First-principles data

- KGeO₆I (P312), under uniaxial strain of +1.2% in the [11̄00] direction: OFR2 volume 14.7 Å³ per atom
- InGeSbSe₄ (R3m): optB86b-vdW volume 25.2 Å³ per atom